DFT results

Boltzmann equation in r2SCAN+U predicts that Gd$_{3}$CuO$_{6}$ (P$\bar{1}$) (temperature: 300) has an average phonon linewidth-to-frequency ratio at 300 K from the Boltzmann transport equation with r2SCAN+U of 2.60 % and a κ$_{C}$/(κ$_{P}$ + κ$_{C}$) at T = 300 K (r2SCAN+U phonon BTE) of 12.62 %. Boltzmann equation in r2SCAN+U predicts that Al$_{2}$VO$_{5}$ (C2/c) (temperature: 300) has an average phonon linewidth-to-frequency ratio at 300 K from the Boltzmann transport equation with r2SCAN+U of 1.28 % and a κ$_{C}$/(κ$_{P}$ + κ$_{C}$) at T = 300 K (r2SCAN+U phonon BTE) of 4.47 %. Boltzmann equation in r2SCAN+U predicts that CuMnVO4 (Cmcm) has an average phonon linewidth-to-frequency ratio at 300 K from the Boltzmann transport equation with r2SCAN+U of 22.23 %. Boltzmann equation in r2SCAN+U predicts that LaMoO$_{3}$ (Pnma) (temperature: 300) has an average phonon linewidth-to-frequency ratio at 300 K from the Boltzmann transport equation with r2SCAN+U of 2.20 % and a κ$_{C}$/(κ$_{P}$ + κ$_{C}$) at T = 300 K (r2SCAN+U phonon BTE) of 7.21 %. Boltzmann equation in r2SCAN+U predicts that Li2FeSiO4 (Pmn21) (temperature: 300) has an average phonon linewidth-to-frequency ratio at 300 K from the Boltzmann transport equation with r2SCAN+U of 1.38 % and a κ$_{C}$/(κ$_{P}$ + κ$_{C}$) at T = 300 K (r2SCAN+U phonon BTE) of 3.19 %.